Simulation summary

At the r²SCAN+U+rVV10 level, BiCo2GaO5 (Cmcm, no. 63) shows a volumetric mass density of 7.99 g/cm³ and a ΔE vs. competing phases of 76 meV atom⁻¹.
At the r²SCAN+U level, La2NiO4 (Cmce) shows a volumetric mass density of 6.96 g/cm³ and a ΔE vs. competing phases of 10 meV atom⁻¹. Experiment gives La2NiO4 (Fmmm) a density of 7.02 g/cm³ (powder, 298 K, from literature cell parameters, X-ray density).
At the r2SCAN level, FeBe2Si (Fm-3m, no. 225) shows a volumetric mass density of 4.42 g/cm³, an E_coh of 4.08 eV per atom and a N(EF) of 0.469 per eV per atom.
According to r2SCAN, TbTiVN4 (P212121, no. 19) has a volumetric mass density of 5.69 g/cm³.
According to r2SCAN, PdTaO3(BO3) (P-3, no. 147) has a volumetric mass density of 6.39 g/cm³, a ΔE vs. competing phases of 114 meV atom⁻¹ and an E_coh of 5.91 eV per atom.
According to r2SCAN, Ca2PdSi (Pmc21, no. 26) (NM calculation) has a volumetric mass density of 3.61 g/cm³, an E_coh of 3.90 eV per atom and a N(EF) of 0.509 per eV per atom.
At the r2SCAN level, CaFeIn3O4 (C2/m, no. 12) shows a volumetric mass density of 6.49 g/cm³, a ΔE vs. competing phases of 82 meV atom⁻¹, an E_coh of 4.49 eV per atom and a N(EF) of 0.14 per eV per atom.
According to r²SCAN+U, CsFe3Ti3F22 (P1, no. 1) has a volumetric mass density of 2.42 g/cm³ and a ΔE vs. competing phases of 30 meV atom⁻¹.
At the r²SCAN+U level, ordered CrBr1.5Cl1.5 (R32, no. 155) shows a volumetric mass density of 3.91 g/cm³ and a ΔE vs. competing phases of 85 meV atom⁻¹.
At the r²SCAN+rVV10 level, Ir3BSb (P-1, no. 2) shows a volumetric mass density of 15.10 g/cm³, a ΔE vs. competing phases of 167 meV atom⁻¹, an E_coh of 6.45 eV per atom and a N(EF) of 0.58 per eV per atom.
According to r2SCAN, Mg2TaO4 (P3m1) has a volumetric mass density of 6.13 g/cm³, a ΔE vs. competing phases of 128 meV atom⁻¹ and an E_coh of 6.12 eV per atom.
According to r²SCAN+U+rVV10, CuTaO3 (R-3c) has a volumetric mass density of 8.85 g/cm³.